Calculated properties

Calculations on He bound to the V vacancy in vanadium disilicide (#180) with PBEsol on rescaled r2SCAN geometries (remark: not checked against measurements) yield a log10 of the vacancy-to-host-atom ratio at which half of the helium is trapped at 100 °C of -49.3, a log10 of the vacancy-to-host-atom ratio at which half of the helium is trapped at 400 °C of -27.3 and a log10 of the vacancy-to-host-atom ratio at which half of the helium is trapped at 800 °C of -17.0.